tetragonal Lu₅CSe₄ (space group No. 87) by SevenNet-0 (machine-learned potential) => shear modulus (Hill average) 36.15 GPa, Young's modulus (Hill average) 92.97 GPa, Poisson's ratio (Hill average) 0.286, longitudinal speed of sound in a polycrystal 3.583 km/s, transverse speed of sound in a polycrystal 1.962 km/s, elastic Debye temperature 235.1 K
monoclinic Ag₂CdSiSe₂Te₂ (space group No. 8) by PET-OMat-S (machine-learned potential) => shear modulus (Hill average) 14.40 GPa, Young's modulus (Hill average) 38.74 GPa, highest zone-centre vibration of the computed cell 370.9 cm⁻¹, energy relative to the Fmm2 order -2.286 meV/atom, Poisson's ratio (Hill average) 0.345, longitudinal speed of sound in a polycrystal 3.344 km/s
monoclinic Hf₄VRuN₄ (space group No. 8) by MACE-MPA-0 (machine-learned potential) => shear modulus (Hill average) 98.40 GPa, Young's modulus (Hill average) 254.9 GPa, Poisson's ratio (Hill average) 0.295, longitudinal speed of sound in a polycrystal 5.306 km/s, transverse speed of sound in a polycrystal 2.860 km/s, elastic Debye temperature 407.1 K
tetragonal FeCo₄Ni₄ (space group No. 139) by EAM (force field) => shear modulus (Hill average) 68.54 GPa, Young's modulus (Hill average) 181.6 GPa, elastic constant C11 297.0 GPa, elastic constant C12 70.91 GPa, elastic constant C13 149.8 GPa, elastic constant C33 216.7 GPa
tetragonal Sr₂HfNiO₆ (space group No. 123) by PET-OMat-S (machine-learned potential) => shear modulus (Hill average) 75.11 GPa, Young's modulus (Hill average) 189.7 GPa, elastic constant C11 279.4 GPa, elastic constant C12 72.25 GPa, elastic constant C13 56.46 GPa, elastic constant C33 269.8 GPa
MgIrF6 (space group R-3) by SevenNet-0 (machine-learned potential) => shear modulus (Hill average) 24.85 GPa, Young's modulus (Hill average) 55.48 GPa, elastic constant C11 48.33 GPa, elastic constant C12 -5.10 GPa, elastic constant C13 20.95 GPa, elastic constant C33 69.11 GPa
Sc4InSeS2 (space group P2/m) by SevenNet-l3i5 (machine-learned potential) => shear modulus (Hill average) 34.90 GPa, Young's modulus (Hill average) 92.63 GPa, Poisson's ratio (Hill average) 0.327, longitudinal speed of sound in a polycrystal 5.503 km/s, transverse speed of sound in a polycrystal 2.789 km/s, elastic Debye temperature 341.5 K
orthorhombic W₂ZrPd₄Ge₂Si₂ (space group No. 71) by PET-OMat-S (machine-learned potential) => shear modulus (Hill average) 58.46 GPa, Young's modulus (Hill average) 157.9 GPa, Poisson's ratio (Hill average) 0.350, longitudinal speed of sound in a polycrystal 4.936 km/s, transverse speed of sound in a polycrystal 2.369 km/s, elastic Debye temperature 316.5 K
tetragonal HgVC₄N₄S₄ (space group No. 82) by MACE-MPA-0 (machine-learned potential) (remark: doubtful: it relaxed to a cell whose proportions differ from the given one's by over 8%) => shear modulus (Hill average) 6.06 GPa, Young's modulus (Hill average) 16.27 GPa, elastic constant C11 28.42 GPa, elastic constant C12 16.03 GPa, elastic constant C13 10.80 GPa, elastic constant C33 24.94 GPa
tetragonal IrCo₄ (space group No. 87) by PET-OMat-S (machine-learned potential) => shear modulus (Hill average) 96.51 GPa, Young's modulus (Hill average) 234.0 GPa, elastic constant C11 243.1 GPa, elastic constant C12 71.76 GPa, elastic constant C13 96.62 GPa, elastic constant C33 204.6 GPa
tetragonal V₃O (space group No. 121) by PET-OMAD-S (machine-learned potential) => shear modulus (Hill average) 37.88 GPa, Young's modulus (Hill average) 105.4 GPa, elastic constant C11 204.5 GPa, elastic constant C12 106.8 GPa, elastic constant C13 146.3 GPa, elastic constant C33 318.5 GPa
monoclinic Au₈Cd₃ (space group No. 12) by PET-OMat-S (machine-learned potential) => shear modulus (Hill average) 17.37 GPa, Young's modulus (Hill average) 49.52 GPa, Poisson's ratio (Hill average) 0.425, longitudinal speed of sound in a polycrystal 2.935 km/s, transverse speed of sound in a polycrystal 1.059 km/s, elastic Debye temperature 135.1 K
tetragonal PbWF₆ (space group No. 87) by MACE-MPA-0 (machine-learned potential) (remark: doubtful) => shear modulus (Hill average) 16.75 GPa, Young's modulus (Hill average) 44.73 GPa, elastic constant C11 67.60 GPa, elastic constant C12 54.16 GPa, elastic constant C13 13.74 GPa, elastic constant C33 109.0 GPa
LaFeIrSi2 (space group F222), F222 order by PET-OMat-S (machine-learned potential) => shear modulus (Hill average) 85.50 GPa, Young's modulus (Hill average) 209.4 GPa, highest zone-centre vibration of the computed cell 410.7 cm⁻¹, energy relative to the I-4m2 order -6.019 meV/atom, Poisson's ratio (Hill average) 0.225, longitudinal speed of sound in a polycrystal 5.287 km/s
orthorhombic ordered CdSn₀.₅Ge₀.₅As₂ (space group No. 40) by PET-OMat-S (machine-learned potential) => shear modulus (Hill average) 18.09 GPa, Young's modulus (Hill average) 47.92 GPa, highest zone-centre vibration of the computed cell 233.2 cm⁻¹, energy relative to the I-42m order 23.72 meV/atom, Poisson's ratio (Hill average) 0.324, longitudinal speed of sound in a polycrystal 3.645 km/s
Mg5BeSSe5 (space group R3) by DFT-r2SCAN => shear modulus (Hill average) 21.28 GPa, Young's modulus (Hill average) 56.59 GPa, elastic constant C11 86.86 GPa, elastic constant C12 44.62 GPa, elastic constant C13 37.21 GPa
monoclinic LiCrS₂ (space group No. 12) by PET-OMat-S (machine-learned potential) => shear modulus (Hill average) 37.35 GPa, Young's modulus (Hill average) 92.81 GPa, highest zone-centre vibration of the computed cell 349.2 cm⁻¹, Poisson's ratio (Hill average) 0.242, longitudinal speed of sound in a polycrystal 5.839 km/s, transverse speed of sound in a polycrystal 3.404 km/s
CaMgCu4O6 (space group Pmm2) by PET-OMat-S (machine-learned potential) => shear modulus (Hill average) 39.23 GPa, Young's modulus (Hill average) 101.6 GPa, Poisson's ratio (Hill average) 0.295, longitudinal speed of sound in a polycrystal 5.185 km/s, transverse speed of sound in a polycrystal 2.795 km/s, elastic Debye temperature 412.4 K
monoclinic ordered In₀.₆₂₅Ga₀.₁₂₅Al₀.₂₅Sb (space group No. 8) by PET-OMat-S (machine-learned potential) (remark: doubtful: it relaxed to a cell whose proportions differ from the given one's by over 8%) => shear modulus (Hill average) 24.50 GPa, Young's modulus (Hill average) 63.22 GPa, Poisson's ratio (Hill average) 0.290, longitudinal speed of sound in a polycrystal 3.575 km/s, transverse speed of sound in a polycrystal 1.944 km/s, elastic Debye temperature 215.8 K
TiSnS2Se2 (space group P-3m1) by rev-vdW-DF2 => shear modulus (Hill average) 19.41 GPa, Young's modulus (Hill average) 49.23 GPa, elastic constant C11 112.5 GPa, elastic constant C12 28.67 GPa, elastic constant C13 13.88 GPa, elastic constant C33 35.13 GPa
tetragonal CeNiAs₂ (space group No. 129) by PET-OMat-S (machine-learned potential) => shear modulus (Hill average) 51.97 GPa, Young's modulus (Hill average) 131.8 GPa, elastic constant C11 165.5 GPa, elastic constant C12 47.85 GPa, elastic constant C13 77.90 GPa, elastic constant C33 117.8 GPa
RbCuSe (space group P63/mmc) by DFT-PBEsol => shear modulus (Hill average) 23.71 GPa, Young's modulus (Hill average) 59.34 GPa, elastic constant C11 97.19 GPa, elastic constant C12 37.96 GPa, elastic constant C13 14.72 GPa
La2AuCdSi2 (space group P-6m2) by SevenNet-0 (machine-learned potential) => shear modulus (Hill average) 21.50 GPa, Young's modulus (Hill average) 58.76 GPa, elastic constant C11 111.5 GPa, elastic constant C12 73.04 GPa, elastic constant C13 54.93 GPa, elastic constant C33 86.21 GPa
α-carbon monoxide by r2SCAN+D3(BJ) => shear modulus (Hill average) 1.52 GPa, Young's modulus (Hill average) 4.05 GPa, elastic constant C11 4.61 GPa, elastic constant C12 3.67 GPa, elastic constant C44 3.15 GPa [observed: C11 2.41 GPa (α, 61 K, ultrasonic), C12 1.44 GPa (α, 61 K, ultrasonic)]